Computed values

Compound; Symmetry; Functional; Magnetic moment [μB/atom]
La2Y2Ru; C2/m, #12; r2SCAN; 0.10
Hf2TiPd3; Cmmm, #65; r2SCAN; 0.00
KLi3Np2S6; C2/m, #12; r2SCAN; 0.00
Sr8PdIn2; C2/m, #12; r2SCAN; 0.06